Q: What does r2SCAN give for hexagonal Nb4SnGeB2 (P-6m2, hexagonal)?
A: The N_4d(EF) of Nb in states/(eV·Nb atom) is 0.83, the N_5s(EF) of Sn in states/(eV·Sn atom) is 0.014, the N_5p(EF) of Sn in states/(eV·Sn atom) is 0.23, the N_4s(EF) of Ge in states/(eV·Ge atom) is 0.006, the N_4p(EF) of Ge in states/(eV·Ge atom) is 0.39 and the N_2p(EF) of B in states/(eV·B atom) is 0.076.

Q: What does r2SCAN give for cubic Mn9Co7 (Pm-3m, cubic)?
A: The Im ε_inter at ħω = 3 eV is 22 and the Im ε_inter at ħω = 5 eV is 7.5.

Q: What does r2SCAN give for orthorhombic Sr3GaAlGe2 (Imm2, orthorhombic)?
A: The ρλ along the worst axis is 368 ×10⁻¹⁶ Ω m².

Q: What does r2SCAN give for orthorhombic CaYPd2In4 (Amm2, orthorhombic)?
A: The yttrium 4d occupation number per atom is 2.0, the Y 4d-band center vs. EF (occupied states) is -2.32 eV, the palladium 4d occupation number per atom is 9.3, the Pd 4d-band center vs. EF (occupied states) is -3.33 eV, the indium 5s occupation number per atom is 1.1 and the In 5s-band center vs. EF (occupied states) is -5.89 eV.

Q: What does r2SCAN+rVV10 give for rhombohedral K3Y3SnS8 (R-3m, rhombohedral)?
A: The average Bader volume per K atom is 21.3 Å^3, the average Bader volume per Y atom is 14.4 Å^3, the average Bader volume per Sn atom is 15.1 Å^3 and the average Bader volume per S atom is 33.3 Å^3.

Q: What does r2SCAN give for Sr3Ru2O9 (P-1)?
A: The average Sr Bader charge is 1.67 e, the average Ru Bader charge is 2.17 e and the average O Bader charge is -1.04 e.

Task: estimate the r2SCAN result for tetragonal ZrNbGe2Sb2 (P4mm, tetragonal).
Answer: volume-normalized absorption cross section of a small nanosphere in water (400–700 nm) 7.2 μm²/μm³ and volume-normalized absorption cross section of a small nanosphere in water (700–1350 nm) 3.6 μm²/μm³

Q: What does r2SCAN give for tetragonal Hf2CoAl8 (P4/mmm, tetragonal)?
A: The plasma energy ħω_p is 4.46 eV, the vF,rms is 6.20 ×10⁵ m/s, the ρ·λ is 17.0 ×10⁻¹⁶ Ω m², the ωp,min is 2.25 eV, the maximum Drude plasma frequency is 5.23 eV and the ρ0λ along the best axis is 12.7 ×10⁻¹⁶ Ω m².